Within B3LYP-D4/C-PCM with no outer waters, [Al(C₄H₃O₆)(H₂O)₃] (solvent: water) (octahedral, singlet, ligand bound by 1 alcohol O and 2 carboxyl O, protonated at alcohol O; ligand, in any protonation state: L-tartrate) is found to have a bond length from Al to the ligand's alcohol O of 1.811 Å, an aluminum–carboxyl oxygen bond length of 1.898 Å, a shortest bond distance between aluminum and an aqua ligand of 1.937 Å and a greatest aluminum–oxygen bond length to an aqua ligand of 1.970 Å.